compound & symmetry & case & functional & remark & result \\
\hline
Hf$_{2}$TaCo$_{4}$Ge$_{2}$Si$_{2}$ & No. 44 & - & DFT-r2SCAN & - & D(E) averaged from about 0.4 eV below to about 0.4 eV above E$_{F}$ 0.553 states/eV per atom; Ta$_{3}$Co$_{4}$Ge$_{2}$Si$_{2}$–Hf$_{3}$Co$_{4}$Ge$_{2}$Si$_{2}$ mixing energy (Immm endmembers as reference) -14.36 meV atom⁻¹ \\
SrCa3Pt8 & Cm & Ba substituting for Ca (next to 1 Ca, 12 Pt and 3 Sr), 1 in 9 & DFT-PBEsol & - & D(E) averaged from about 0.4 eV below to about 0.4 eV above E$_{F}$ 0.556 states/eV per atom \\
monoclinic Nb6C5 & C2/m & Ag substituting for Nb (site 2 of 2), 1 in 18 & r2SCAN+SOC & - & D(E) averaged from about 0.4 eV below to about 0.4 eV above E$_{F}$ 0.304 states/eV per atom \\
HfRh$_{6}$Si$_{4}$ & No. 187 & - & DFT-HSE06 & - & D(E) averaged from about 0.4 eV below to about 0.4 eV above E$_{F}$ 0.272 states/eV per atom \\
ScTiCu$_{4}$Al$_{2}$ & No. 123 & neutral copper vacancy (V$_{Cu}$), simulation box of 32 atoms & DFT-PBEsol & - & D(E) averaged from about 0.4 eV below to about 0.4 eV above E$_{F}$ 0.369 states/eV per atom \\
ZrAgZn$_{2}$ & No. 63 & - & SG4 & - & D(E) averaged from about 0.4 eV below to about 0.4 eV above E$_{F}$ 0.515 states/eV per atom \\
ditungsten boride & No. 140 & yttrium at the tungsten position (Y$_{W}$), 1 out of 16 & r2SCAN+SOC & - & D(E) averaged from about 0.4 eV below to about 0.4 eV above E$_{F}$ 0.454 states/eV per atom \\
Ru4NiAl5 & P4/mmm & - & DFT-r2SCAN & - & D(E) averaged from about 0.4 eV below to about 0.4 eV above E$_{F}$ 0.607 states/eV per atom \\
HfPt2NiSi4 & Pm & Ge substituting for Si (next to 2 Ni), 1 in 16 & vdW-DF2 & - & D(E) averaged from about 0.4 eV below to about 0.4 eV above E$_{F}$ 0.367 states/eV per atom \\
BaPt$_{4}$Pd$_{8}$ & No. 12 & - & DFT-r2SCAN & - & D(E) averaged from about 0.4 eV below to about 0.4 eV above E$_{F}$ 1.143 states/eV per atom \\
pentaniobium trisilicide & No. 140 & gold at the niobium position (Au$_{Nb}$) (11-fold site), x_Au = 10% & r2SCAN+SOC & - & D(E) averaged from about 0.4 eV below to about 0.4 eV above E$_{F}$ 0.419 states/eV per atom \\
CuPS & No. 62 & neutral native sulfur interstitial (S$_{i}$), simulation box of 24 atoms & mTASK & - & D(E) averaged from about 0.4 eV below to about 0.4 eV above E$_{F}$ 0.028 states/eV per atom \\
LaAl3Ge2 & P63/mmc & neutral Ge vacancy, 48-atom cell & rev-vdW-DF2 & - & D(E) averaged from about 0.4 eV below to about 0.4 eV above E$_{F}$ 0.415 states/eV per atom \\
HfZrCSb & No. 164 & neutral hafnium vacancy (V$_{Hf}$), simulation box of 32 atoms & r2SCAN+SOC & - & D(E) averaged from about 0.4 eV below to about 0.4 eV above E$_{F}$ 0.453 states/eV per atom \\
Sc3Ru2Pt & P-3m1 & Al substituting for Pt, 1 in 6 & BEEF-vdW & - & D(E) averaged from about 0.4 eV below to about 0.4 eV above E$_{F}$ 0.423 states/eV per atom \\
In$_{3}$Se$_{2}$ & No. 166 & neutral selenium on the indium site (Se$_{In}$) (next to 3 In and 3 Se), simulation box of 35 atoms & r2SCAN+D3(BJ)-ATM & - & D(E) averaged from about 0.4 eV below to about 0.4 eV above E$_{F}$ 0.319 states/eV per atom \\
Ta2Ru3Co3 & P-4m2 & Pt substituting for Co (next to 4 Co, 4 Ru and 4 Ta), 1 in 12 & DFT (LDA) & - & D(E) averaged from about 0.4 eV below to about 0.4 eV above E$_{F}$ 1.085 states/eV per atom \\
Ti9In3O2 & P-3m1 & neutral In-on-Ti antisite (13-fold site), 28-atom cell & DFT-HSE06 & - & D(E) averaged from about 0.4 eV below to about 0.4 eV above E$_{F}$ 0.572 states/eV per atom \\
CaNi$_{3}$Cu$_{2}$ & No. 191 & cobalt at the nickel position (Co$_{Ni}$), 1 out of 18 & r2SCAN+rVV10 & - & D(E) averaged from about 0.4 eV below to about 0.4 eV above E$_{F}$ 0.797 states/eV per atom; spin polarization near the Fermi level -32.38 %; largest local magnetic moment (spin contribution) 1.873 μ_B \\
UReB$_{4}$ & No. 65 & - & HSEsol & - & D(E) averaged from about 0.4 eV below to about 0.4 eV above E$_{F}$ 0.408 states/eV per atom \\
ScZr$_{2}$Al$_{3}$ & No. 74 & - & DFT-PBEsol & - & D(E) averaged from about 0.4 eV below to about 0.4 eV above E$_{F}$ 0.764 states/eV per atom \\
cubic perovskite potassium copper trifluoride & - & neutral hydrogen in an interstitial position (H$_{i}$), simulation box of 40 atoms & DFT-PBEsol & - & D(E) averaged from about 0.4 eV below to about 0.4 eV above E$_{F}$ 0.342 states/eV per atom \\
ScZrIn & No. 194 & tin at the indium position (Sn$_{In}$), 1 out of 12 & DFT-PBEsol & doubtful: the cells may differ in a second way, such as a distortion that only some of them made, so their differences needn't come from the stated change & D(E) averaged from about 0.4 eV below to about 0.4 eV above E$_{F}$ 1.175 states/eV per atom \\
L12 TiPd3 & Pm-3m & - & LAK & doubtful: the average over energy may be far from the value at the Fermi level itself, and can even change the other way & D(E) averaged from about 0.4 eV below to about 0.4 eV above E$_{F}$ 0.773 states/eV per atom \\